Q: What does r²SCAN give for ScPtCuZn in F-43m (remark: without LO-TO splitting)?
A: The top zone-centre optical mode is 255 cm^-1.

Task: estimate the PBEsol result for BeMg3S4 in I-42m (remark: without LO-TO splitting).
Answer: top zone-centre optical mode 504 cm^-1

Q: What does PET-OMAD-S+D3(BJ) (machine-learned potential) give for CuAlSe2 in Pm (at 0.5 GPa) (remark: without LO-TO splitting)?
A: The top zone-centre optical mode is 386 cm^-1.

Task: estimate the r²SCAN result for RbAuF6 in R-3 (remark: without LO-TO splitting).
Answer: top zone-centre optical mode 623 cm^-1

Task: estimate the r²SCAN result for Ba2Au2Sn in Immm ((100) in-plane biaxial strain of -3%) (remark: without LO-TO splitting).
Answer: top zone-centre optical mode 116 cm^-1

Q: What does rVV10 give for InSnTe in R-3m (remark: without LO-TO splitting)?
A: The top zone-centre optical mode is 189 cm^-1.

Q: What does r²SCAN give for BaIrSiO6 in P312 (uniaxial strain ∥ [11-20]: +2%) (remark: without LO-TO splitting)?
A: The top zone-centre optical mode is 746 cm^-1.

Task: estimate the PET-OMat-S (machine-learned potential) result for La3Al2 in Immm (remark: without LO-TO splitting).
Answer: top zone-centre optical mode 292 cm^-1